{"formula": "amorphous In-Ga-Zn oxide (In:Ga:Zn = 3:1:1)", "case": "O atom (bonded to 1 In and 2 Ga; 3.79 Å from the defect) at interstitial H (charge +1; as a hydroxyl; nearest metals Zn at 2.3 Å, Zn at 2.5 Å, In at 2.6 Å, In at 2.8 Å and In at 2.8 Å)", "xc": "HSE06 on r2SCAN geometries", "remark": "such values missed their lab check; a learned potential made the glass; includes a lasting rearrangement of the glass", "¹⁷O quadrupole coupling C_Q (eQV_zz/h) [MHz]": 5.68}
{"formula": "amorphous InGaZnO_x (In/Ga/Zn molar ratio 1/1/4)", "case": "O atom (bonded to 2 Ga and 2 Zn; to 2 Ga and 1 Zn without the defect; 2.80 Å from the defect) at an O vacancy with one H 3.8 Å away (charge -1; as H on metal; the missing O was bonded to 1 In, 1 Ga and 2 Zn; the metals nearest to the vacant site are Zn at 1.6 Å, In at 1.6 Å, Zn at 2.1 Å, Zn at 2.4 Å and Ga at 2.9 Å)", "xc": "HSE06 on r2SCAN geometries", "remark": "such values missed their lab check; a learned potential made the glass; it may ionize in a larger cell; metals trap two of the electrons, and in HSE06 such forms are almost never as stable as charge +1", "¹⁷O quadrupole coupling C_Q (eQV_zz/h) [MHz]": 3.39}
{"formula": "amorphous InGaZnO_x (In/Ga/Zn molar ratio 1/3/6)", "case": "O atom (of a hydroxyl; neighbours Ga at 1.96 Å (which has 5 O), Zn at 2.11 Å (5 O); H at 0.981 Å; 0.98 Å from the defect) at interstitial H (charge -1; as a hydroxyl; nearest metals Ga at 2.5 Å, Zn at 2.7 Å, Ga at 2.8 Å, Zn at 2.9 Å and In at 2.9 Å)", "xc": "LAK on r2SCAN geometries", "remark": "such values missed their lab check; a learned potential made the glass; metals trap two of the electrons, and in HSE06 such forms are almost never as stable as charge +1; includes a lasting rearrangement of the glass", "¹⁷O quadrupole coupling C_Q (eQV_zz/h) [MHz]": -5.00, "EFG tensor asymmetry": 0.56}
{"formula": "amorphous Ga-Zn-O with Ga:Zn = 1:5", "case": "O atom (bonded to 2 Ga and 2 Zn; to 2 Ga and 1 Zn without the defect; 3.85 Å from the defect) at an O vacancy with one H 2.3 Å away (charge -1; as H on metal; the missing O was bonded to 2 Ga and 1 Zn; the metals nearest to the vacant site are Ga at 1.6 Å, Ga at 1.8 Å, Zn at 2.5 Å, Zn at 2.9 Å and Zn at 3.3 Å)", "xc": "r2SCAN", "remark": "such values missed their lab check; a learned potential made the glass; metals trap two of the electrons, and in HSE06 such forms are almost never as stable as charge +1; the sign means little, as η is near 1", "¹⁷O quadrupole coupling C_Q (eQV_zz/h) [MHz]": -4.56, "EFG tensor asymmetry": 1}
{"formula": "amorphous Ga-Zn-O with Ga:Zn = 1:1", "case": "O atom (bonded to 2 Ga and 1 Zn; 3.00 Å from the defect) at an O vacancy (charge 0; the missing O was bonded to 2 Ga and 1 Zn; nearest metals Ga at 1.6 Å, Zn at 1.7 Å, Ga at 2.8 Å, Zn at 3.0 Å and Ga at 3.2 Å)", "xc": "HSE06 on r2SCAN geometries", "remark": "such values missed their lab check; a learned potential made the glass", "¹⁷O quadrupole coupling C_Q (eQV_zz/h) [MHz]": 5.22}
{"formula": "amorphous Ga-Zn oxide (Ga:Zn = 5:1)", "case": "O atom (bonded to 3 Ga; 2.81 Å from the defect) at an O vacancy with one H 3.9 Å away (charge +1; as H on metal; the missing O was bonded to 3 Ga; the metals nearest to the vacant site are Ga at 1.8 Å, Ga at 2.1 Å, Ga at 2.4 Å, Ga at 2.9 Å and Ga at 3.2 Å)", "xc": "HSE06 on r2SCAN geometries", "remark": "such values missed their lab check; a learned potential made the glass", "¹⁷O quadrupole coupling C_Q (eQV_zz/h) [MHz]": 6.29}
{"formula": "amorphous In-Zn oxide (In:Zn = 1:2)", "case": "O atom (bonded to 2 In and 2 Zn at 1.96 to 2.18 Å), defect-free, quenched sample 6", "xc": "LAK on r2SCAN geometries", "remark": "such values missed their lab check; a learned potential made the glass", "¹⁷O quadrupole coupling C_Q (eQV_zz/h) [MHz]": -1.25}
{"formula": "amorphous InGaZnO_x (In/Ga/Zn molar ratio 2/1/3)", "case": "O atom (bonded to 3 In and 1 Zn; 3.79 Å from the defect) at interstitial H (charge +1; as a hydroxyl; nearest metals Zn at 2.3 Å, Ga at 2.5 Å, Ga at 2.6 Å, In at 2.6 Å and In at 2.9 Å)", "xc": "r2SCAN", "remark": "such values missed their lab check; a learned potential made the glass", "¹⁷O quadrupole coupling C_Q (eQV_zz/h) [MHz]": 2.20, "EFG tensor asymmetry": 0.06}